First-principles data

## Ti diffusion along the (21-31) twin boundary in hcp Ru
GGA-PBEsol results
remark: the same calculation in r2SCAN missed its lab check; may depend on the cell's width
migration barrier of the Ti interstitial or interstitialcy (along [-12-1-3]): 1.35 eV
migration barrier of the Ti interstitial or interstitialcy (in the plane, perpendicular to [-12-1-3]): 1.59 eV